DFT results

formula  symmetry  system  functional  remark  result  lab value
NaAg₃HfS₄  P4̄3m  -  PBEsol  -  calculated direct band gap 1.752 eV  -
vacancy-ordered double perovskite Rb₂PtCl₆  -  biaxially strained by -0.5% in the (001) plane  MS-PBEl  -  calculated direct band gap 2.183 eV  -
BaGe3O4  P-62c  on the lattice of BaSn3O4  HSE06  -  calculated direct band gap 3.329 eV  -
C2H2Cl4  P21/c  -  HSE06+D3(BJ)  -  calculated direct band gap 6.900 eV; directionally averaged hole effective mass (harmonic mean) 3.316 m_e  -
C22H14N2O2S  C2/c  +1.6% biaxial strain in the (100) plane  PBE0-1/3  -  calculated direct band gap 3.818 eV  -
C₁₃H₁₀N₄Se₅  C2  -  RS-DDH  -  calculated direct band gap 1.779 eV  -
Cs2PdF3I  Amm2  -  vdW-DF2  -  calculated direct band gap 0.774 eV  -
RbAuF₆  R3̄  -  r²SCAN  -  calculated direct band gap 2.678 eV  -
AuSnAs  C2  -  N12-SX  -  calculated direct band gap 1.042 eV  -
Sr₂SnH₈  C2/m  biaxially strained by -2% in the (001) plane  DD-r2SCANH  -  calculated direct band gap 4.531 eV  -
Te2O2SeS  Pm  -1% biaxial strain in the (001) plane  HSE06+D3  -  calculated direct band gap 2.545 eV; 50th-percentile optical transition energy 5.263 eV  -
Sr₃Ti₂O₇  I4/mmm  constrained to the Sr₃Ge₂O₇ lattice  HSE06  -  calculated direct band gap 3.800 eV  -
Li₄NCl  R3̄m  biaxially strained by -1.5% in the (101̄0) plane  PBE0@PBE  -  calculated direct band gap 3.874 eV  -
NaHSe  P2₁/m  +2.25% shear, axes [001] and [010]  HISS  -  calculated direct band gap 3.995 eV; directionally averaged hole effective mass (harmonic mean) 0.708 m_e; strain energy per atom 0.189 meV/atom; shear stress 0.139 GPa  -
ordered Rb₁.₅K₀.₅ZnPb  Pm  biaxially strained by -2.25% in the (001) plane  CAM-B3LYP  -  calculated direct band gap 2.965 eV  -
ordered Ga₀.₈Al₀.₂As₀.₆Sb₀.₄  Imm2  biaxially strained by -0.75% in the (100) plane  r²SCAN  -  calculated direct band gap 0.608 eV  -
SrTe₃  P4̄2₁m  under 1 GPa  HSE06  -  calculated direct band gap 1.542 eV  -
MgLu2O4  Cmce  -  r2SCAN0  -  calculated direct band gap 6.582 eV  -
Pb2HgO2Cl2  C2/m  -  SCAN  -  calculated direct band gap 2.638 eV  -
Si  C2/m  -  HSE06  -  calculated direct band gap 1.259 eV  Si (Fd-3m): smallest direct gap = 3.48 eV
Ga₂B₂P₃Sb  R3m  biaxially strained by +4.5% in the (0001) plane  PBEsol  doubtful: the gap is so narrow that the bands may be crossed or inverted  calculated direct band gap 0.138 eV  -
ZrS₂O₆  P3̄m1  constrained to the ZrSe₂O₆ lattice  r2SCAN+rVV10  -  calculated direct band gap 3.592 eV  -
Rb₂NaNF₆  Fm3̄m  -  AK13  -  calculated direct band gap 3.422 eV  -
AlGaS3  R3m  -  r2SCAN+rVV10  -  calculated direct band gap 1.553 eV  -